According to PBE0-D3(BJ)//ωB97X-D3(BJ), the gas-phase dissociative ionization e⁻ + VOF2 → VOF + F⁺ + 2 e⁻ (remark: not checked against measurements) has a thermochemical threshold energy at 0 K of 22.88 eV.